Simulation summary

WMo4S4Se6, Sb substituting for Se (site 1 of 6) in a sheet, 1 in 12 / MS1 (remark: doubtful: it includes the strain energy of another functional's geometry) / substitutional energy 2.00 eV
half-Heusler ZrNiBi, nickel-site copper (Cu(Ni)), on 1 of 8 sublattice sites / r²SCAN / substitutional energy 1.39 eV
Sc₃O (space group R3̄c), scandium-site lanthanum (La(Sc)), on 1 of 24 sublattice sites / HSE06 / substitutional energy 0.80 eV
Pd₁₃B₂ (space group P1̄), palladium-site cadmium (Cd(Pd)) (site 6 of 7), on 1 of 26 sublattice sites / r²SCAN / substitutional energy -0.58 eV